First-principles data

## HfGaAl2 (#139), neutral gallium antisite on the aluminum site, 36 atoms/cell
r2SCAN results
DOS near E_F (about ±0.4 eV): 0.281 states/eV per atom

## Ti2CAs (#166)
PET-OMAD-S (machine-learned potential) results
remark: doubtful: it relaxed to a cell whose proportions differ from the given one's by over 8%; without LO-TO splitting
maximum zone-center phonon frequency (no LO-TO splitting): 623 cm-1

## Rb2InGaAs2O (#1)
HSE06 results
computed bandgap: 1.7 eV

## Na2LiCoH6, (110)-cut slab, roughly 7 Å in thickness, outermost H sites occupied by F
PBEsol results
electron affinity (EA): 4.2 eV